Computed values

Within LDA, Ge2SSe (Amm2, No. 38) (remark: without LO-TO splitting) is found to have a highest optical phonon frequency at Γ of 286 cm⁻¹. Within PBE, ZrSiS4 (R-3m, No. 166) is found to have a DOS near E_F (about ±0.2 eV) of 0.479 states/eV per atom. Within PET-OMAD-S (machine-learned potential), MoN2 (P63/mmc, No. 194) is found to have a G_VRH of 186.1 GPa, an isotropic Young's modulus in the Voigt–Reuss–Hill (VRH) scheme of 467.5 GPa, a C11 of 480.6 GPa, a C12 of 187.9 GPa, a C13 of 193.6 GPa and a C33 of 851.8 GPa. Within PBE, AlBN2 (P3m1, No. 156) (+4.5% isotropic strain within the (0001) plane) is found to have a volume per atom of 9.0 A^3/atom. CrMnSi2 (P21, No. 4) (uniaxial strain ∥ [010]: +3%) was studied in PBEsol, where its DOS near E_F (about ±0.2 eV) equals 0.880 states/eV per atom, its DOS spin polarization near E_F equals 6.53 % and its highest spin moment of any atom equals 1.202 Bohr magnetons. Within PBEsol+D3, Lu6ZnInC2 (P4/mmm) (+2.25% shear strain between [001] and [110]) is found to have a calculated band gap of 0.00 eV. Within r2SCAN, Nb2O5 (Pmmn, No. 59) is found to have a directionally averaged hole effective mass (harmonic mean) of 2.135 m_e. Within PBE, C14 Ti2Ni3Si is found to have a highest spin moment of any atom of 0.000 Bohr magnetons. LuOs2Si2 (I4/mmm) (-3% biaxial strain in the (100) plane) was studied in PBEsol, where its DOS near E_F (about ±0.2 eV) equals 0.536 states/eV per atom, its elastic strain energy equals 31.53 meV/atom and its mean in-plane stress σ_∥ (positive = tensile) equals -10.61 GPa. Within PBEsol, AlGa3P4 (P-43m) (on the lattice of AlIn3P4) is found to have a frequency of the lowest Γ-point optical mode (negative values denote imaginary frequencies) of 103.9 cm⁻¹. FeAl2B6 (C2/m, No. 12) was studied in PBE, where its net magnetic moment μ equals 0.22 Bohr magnetons per atom. Within LDA, CsCl-type NaI is found to have a directionally averaged hole effective mass (harmonic mean) of 0.658 m_e.